gas-phase protolysis Ru(CH3)Cp(CO)2 + HI → Ru(CH3)I(CO)2 + CpH / transition-state theory with Eckart tunneling on ωB97M-V//ωB97X-D3(BJ) (remark: this method missed its lab check on rates) / log10 of the reaction probability per collision (100 °C, high-pressure limit): -20.0 / log10 of the reaction probability per collision (200 °C, high-pressure limit): -16.7 / log10 of the reaction probability per collision (300 °C, high-pressure limit): -14.5 / log10 of the reaction probability per collision (400 °C, high-pressure limit): -13.0
the gas-phase oxidative addition WCp2 + SiH4 → WH(SiH3)Cp2 / transition-state theory with Eckart tunneling on ωB97M-V//ωB97X-D3(BJ) (remark: this method missed its lab check on rates; spin-contaminated; needs a change of spin, so may be far slower; another path, which needs no crossing of spins, may set the rate; may be far slower at low pressure; strong spin-orbit coupling is left out) / log10 of the reaction probability per collision (100 °C, singlet path, high-pressure limit): -7.9 / log10 of the reaction probability per collision (200 °C, singlet path, high-pressure limit): -7.0 / log10 of the reaction probability per collision (300 °C, singlet path, high-pressure limit): -6.3 / log10 of the reaction probability per collision (400 °C, singlet path, high-pressure limit): -5.8
gas-phase reaction SiCl2I2 + HI → SiClI3 + HCl / transition-state theory with Eckart tunneling on ωB97M-V//ωB97X-D3(BJ) (remark: this method missed its lab check on rates) / log10 of the reaction probability per collision (100 °C, high-pressure limit): -29.3 / log10 of the reaction probability per collision (200 °C, high-pressure limit): -24.0 / log10 of the reaction probability per collision (300 °C, high-pressure limit): -20.6 / log10 of the reaction probability per collision (400 °C, high-pressure limit): -18.1
gas-phase reaction B(CH3)2(NH2) + NH3 → B(CH3)(NH2)2 + CH4 / transition-state theory with Eckart tunneling on ωB97M-V//ωB97X-D3(BJ) (remark: this method missed its lab check on rates) / log10 of the reaction probability per collision (100 °C, high-pressure limit): -27.4 / log10 of the reaction probability per collision (200 °C, high-pressure limit): -22.7 / log10 of the reaction probability per collision (300 °C, high-pressure limit): -19.5 / log10 of the reaction probability per collision (400 °C, high-pressure limit): -17.2
gas-phase reaction HfCp2Cl2 + Si(OSiH3)3 → HfCp2Cl + SiCl(OSiH3)3, second reactant: a molecular model of an E′ centre, which is a threefold Si with an unpaired electron; surface modeled: silica / transition-state theory with Eckart tunneling on ωB97M-V//ωB97X-D3(BJ) (remark: not checked against measurements; strong spin-orbit coupling is left out) / log10 of the reaction probability per collision (100 °C, high-pressure limit): -9.2 / log10 of the reaction probability per collision (200 °C, high-pressure limit): -8.9 / log10 of the reaction probability per collision (300 °C, high-pressure limit): -8.6 / log10 of the reaction probability per collision (400 °C, high-pressure limit): -8.4
gas-phase oxidative-addition pathway from Ni(CO)3 + HF to NiHF(CO)3 / transition-state theory with Eckart tunneling on ωB97M-V//ωB97X-D3(BJ) (remark: this method missed its lab check on rates; may be far slower at low pressure) / log10 of the reaction probability per collision (100 °C, high-pressure limit): -24.7 / log10 of the reaction probability per collision (200 °C, high-pressure limit): -20.2 / log10 of the reaction probability per collision (300 °C, high-pressure limit): -17.2 / log10 of the reaction probability per collision (400 °C, high-pressure limit): -15.1
gas-phase protolysis NbH3Cp2 + HCOOH → NbH3(HCOO)Cp + CpH / transition-state theory with Eckart tunneling on ωB97M-V//ωB97X-D3(BJ) (remark: this method missed its lab check on rates; part of the path wasn't followed, so the barrier may be higher) / log10 of the reaction probability per collision (100 °C, high-pressure limit): -27.0 / log10 of the reaction probability per collision (200 °C, high-pressure limit): -22.3 / log10 of the reaction probability per collision (300 °C, high-pressure limit): -19.2 / log10 of the reaction probability per collision (400 °C, high-pressure limit): -17.0
gas-phase protolysis Pt(MeCp)(CH3)3 + (CH3)2NNH2 → Pt(CH3N(CH3)NH)(MeCp)(CH3)2 + CH4 / transition-state theory with Eckart tunneling on ωB97M-V//ωB97X-D3(BJ) (remark: this method missed its lab check on rates) / log10 of the reaction probability per collision (100 °C, high-pressure limit): -33.6 / log10 of the reaction probability per collision (200 °C, high-pressure limit): -28.2 / log10 of the reaction probability per collision (300 °C, high-pressure limit): -24.5 / log10 of the reaction probability per collision (400 °C, high-pressure limit): -21.9
the gas-phase insertion RhH(CO)4 + SiF2 → Rh(SiHF2)(CO)4 / transition-state theory with Eckart tunneling on ωB97M-V//ωB97X-D3(BJ) (remark: this method missed its lab check on rates; may be far slower at low pressure) / log10 of the reaction probability per collision (100 °C, high-pressure limit): -19.9 / log10 of the reaction probability per collision (200 °C, high-pressure limit): -16.8 / log10 of the reaction probability per collision (300 °C, high-pressure limit): -14.8 / log10 of the reaction probability per collision (400 °C, high-pressure limit): -13.4
gas-phase ligand exchange Al(CH3)2Cl + Si(CH3)3(N(CH3)2) → Al(N(CH3)2)(CH3)Cl + Si(CH3)4 / transition-state theory with Eckart tunneling on ωB97M-V//ωB97X-D3(BJ) (remark: not checked against measurements) / log10 of the reaction probability per collision (100 °C, high-pressure limit): -16.8 / log10 of the reaction probability per collision (200 °C, high-pressure limit): -15.1 / log10 of the reaction probability per collision (300 °C, high-pressure limit): -13.9 / log10 of the reaction probability per collision (400 °C, high-pressure limit): -13.0
gas-phase oxidative-addition pathway from RhCl3 + PH3 to RhH(PH2)Cl3 / transition-state theory with Eckart tunneling on ωB97M-V//ωB97X-D3(BJ) (remark: this method missed its lab check on rates; a ground state's spin is unsure; spin-contaminated; a lower saddle may exist; overstated, as the saddle lies below the reactants; may be far slower at low pressure; the pair may be trapped as a complex) / log10 of the reaction probability per collision (100 °C, high-pressure limit): -2.7 / log10 of the reaction probability per collision (200 °C, high-pressure limit): -3.0 / log10 of the reaction probability per collision (300 °C, high-pressure limit): -3.1 / log10 of the reaction probability per collision (400 °C, high-pressure limit): -3.2
the gas-phase reaction HN(CH3)2 + SiCl(OSiH3)3 → HCl + Si(OSiH3)3(N(CH3)2), second reactant: a molecular model of a chloride; surface modeled: silica / transition-state theory with Eckart tunneling on ωB97M-V//ωB97X-D3(BJ) (remark: not checked against measurements; overstated, as the saddle lies below the reactants) / log10 of the reaction probability per collision (100 °C, high-pressure limit): -8.4 / log10 of the reaction probability per collision (200 °C, high-pressure limit): -8.1 / log10 of the reaction probability per collision (300 °C, high-pressure limit): -7.9 / log10 of the reaction probability per collision (400 °C, high-pressure limit): -7.7
gas-phase reaction Ta(CH3O)Br4 + CH3OH → Ta(CH3O)2Br3 + HBr / transition-state theory with Eckart tunneling on ωB97M-V//ωB97X-D3(BJ) (remark: this method missed its lab check on rates; overstated, as the saddle lies below the reactants) / log10 of the reaction probability per collision (100 °C, high-pressure limit): -4.1 / log10 of the reaction probability per collision (200 °C, high-pressure limit): -4.5 / log10 of the reaction probability per collision (300 °C, high-pressure limit): -4.7 / log10 of the reaction probability per collision (400 °C, high-pressure limit): -4.8
gas-phase reaction In(CH3)2(OH) + H2O → In(CH3)(OH)2 + CH4 / transition-state theory with Eckart tunneling on ωB97M-V//ωB97X-D3(BJ) (remark: this method missed its lab check on rates) / log10 of the reaction probability per collision (100 °C, high-pressure limit): -12.4 / log10 of the reaction probability per collision (200 °C, high-pressure limit): -10.9 / log10 of the reaction probability per collision (300 °C, high-pressure limit): -9.8 / log10 of the reaction probability per collision (400 °C, high-pressure limit): -8.9
vapor-phase ligand metathesis of SiBr4 with In(CH3)3 giving SiBr3CH3 and In(CH3)2Br / transition-state theory with Eckart tunneling on ωB97M-V//ωB97X-D3(BJ) (remark: not checked against measurements) / log10 of the reaction probability per collision (100 °C, high-pressure limit): -19.6 / log10 of the reaction probability per collision (200 °C, high-pressure limit): -16.8 / log10 of the reaction probability per collision (300 °C, high-pressure limit): -14.9 / log10 of the reaction probability per collision (400 °C, high-pressure limit): -13.6
the gas-phase oxidative addition Mo(EtCp)2 + H2 → MoH2(EtCp)2 / transition-state theory with Eckart tunneling on ωB97M-V//ωB97X-D3(BJ) (remark: this method missed its lab check on rates; needs a change of spin, so may be far slower; may be far slower at low pressure; a path in another spin may be far faster) / log10 of the reaction probability per collision (100 °C, triplet path, high-pressure limit): -13.5 / log10 of the reaction probability per collision (200 °C, triplet path, high-pressure limit): -11.2 / log10 of the reaction probability per collision (300 °C, triplet path, high-pressure limit): -9.7 / log10 of the reaction probability per collision (400 °C, triplet path, high-pressure limit): -8.6
gas-phase reaction IrF5I + HI → IrF4I2 + HF / transition-state theory with Eckart tunneling on ωB97M-V//ωB97X-D3(BJ) (remark: this method missed its lab check on rates; overstated, as the saddle lies below the reactants; another path may be far faster; strong spin-orbit coupling is left out) / log10 of the reaction probability per collision (100 °C, high-pressure limit): -2.1 / log10 of the reaction probability per collision (200 °C, high-pressure limit): -2.4 / log10 of the reaction probability per collision (300 °C, high-pressure limit): -2.5 / log10 of the reaction probability per collision (400 °C, high-pressure limit): -2.6
gas-phase ligand exchange Ta((CH3)3CN)(N(CH3)2)3 + BH3 → TaH((CH3)3CN)(N(CH3)2)2 + BH2N(CH3)2 / transition-state theory with Eckart tunneling on ωB97M-V//ωB97X-D3(BJ) (remark: not checked against measurements; in ωB97M-V at 300 °C it's limited by collisions, so only an upper bound; overstated, as the saddle lies below the reactants) / log10 of the reaction probability per collision (100 °C, high-pressure limit): 0.0 / log10 of the reaction probability per collision (200 °C, high-pressure limit): 0.0 / log10 of the reaction probability per collision (300 °C, high-pressure limit): 0.0 / log10 of the reaction probability per collision (400 °C, high-pressure limit): 0.0
the gas-phase protolysis TaBr5 + (CH3)2NNH2 → Ta(CH3N(CH3)NH)Br4 + HBr / transition-state theory with Eckart tunneling on ωB97M-V//ωB97X-D3(BJ) (remark: this method missed its lab check on rates; overstated, as the saddle lies below the reactants) / log10 of the reaction probability per collision (100 °C, high-pressure limit): -5.3 / log10 of the reaction probability per collision (200 °C, high-pressure limit): -5.5 / log10 of the reaction probability per collision (300 °C, high-pressure limit): -5.6 / log10 of the reaction probability per collision (400 °C, high-pressure limit): -5.7
the gas-phase ligand exchange WH(O)2Cl + AlH3 → WH2(O)2 + AlH2Cl / transition-state theory with Eckart tunneling on ωB97M-V//ωB97X-D3(BJ) (remark: not checked against measurements; in ωB97M-V at 300 °C it's limited by collisions, so only an upper bound; overstated, as the saddle lies below the reactants; the pair may be trapped as a complex) / log10 of the reaction probability per collision (100 °C, high-pressure limit): 0.0 / log10 of the reaction probability per collision (200 °C, high-pressure limit): 0.0 / log10 of the reaction probability per collision (300 °C, high-pressure limit): 0.0 / log10 of the reaction probability per collision (400 °C, high-pressure limit): 0.0
gas-phase reaction SiH(CH3)3 + PH3 → CH3SiH(CH3)PH2 + CH4 / transition-state theory with Eckart tunneling on ωB97M-V//ωB97X-D3(BJ) (remark: this method missed its lab check on rates) / log10 of the reaction probability per collision (100 °C, high-pressure limit): -43.3 / log10 of the reaction probability per collision (200 °C, high-pressure limit): -35.1 / log10 of the reaction probability per collision (300 °C, high-pressure limit): -29.7 / log10 of the reaction probability per collision (400 °C, high-pressure limit): -25.8
gas-phase oxidative-addition pathway from IrH(PF3)3 + CH3OH to IrH2(CH3O)(PF3)3 / transition-state theory with Eckart tunneling on ωB97M-V//ωB97X-D3(BJ) (remark: this method missed its lab check on rates; in ωB97M-V at 300 °C it's limited by the product's own Gibbs energy, so only an upper bound; a species has a lower, rearranged form; needs a change of spin, so may be far slower; may be far slower at low pressure; a path in another spin may be far faster; strong spin-orbit coupling is left out; a species is a high-lying triplet, not what would really form) / log10 of the reaction probability per collision (100 °C, singlet path, high-pressure limit): -41.3 / log10 of the reaction probability per collision (200 °C, singlet path, high-pressure limit): -33.5 / log10 of the reaction probability per collision (300 °C, singlet path, high-pressure limit): -28.4 / log10 of the reaction probability per collision (400 °C, singlet path, high-pressure limit): -24.7
gas-phase reaction BBr3 + CH3C(O)OH → BBr2OC(CH3)(O) + HBr / transition-state theory with Eckart tunneling on ωB97M-V//ωB97X-D3(BJ) (remark: this method missed its lab check on rates; overstated, as the saddle lies below the reactants) / log10 of the reaction probability per collision (100 °C, high-pressure limit): -2.2 / log10 of the reaction probability per collision (200 °C, high-pressure limit): -2.9 / log10 of the reaction probability per collision (300 °C, high-pressure limit): -3.4 / log10 of the reaction probability per collision (400 °C, high-pressure limit): -3.7
vapor-phase ligand metathesis of WH3F3 with SiH4 giving WH4F2 and SiH3F / transition-state theory with Eckart tunneling on ωB97M-V//ωB97X-D3(BJ) (remark: not checked against measurements) / log10 of the reaction probability per collision (100 °C, high-pressure limit): -9.4 / log10 of the reaction probability per collision (200 °C, high-pressure limit): -8.4 / log10 of the reaction probability per collision (300 °C, high-pressure limit): -7.7 / log10 of the reaction probability per collision (400 °C, high-pressure limit): -7.1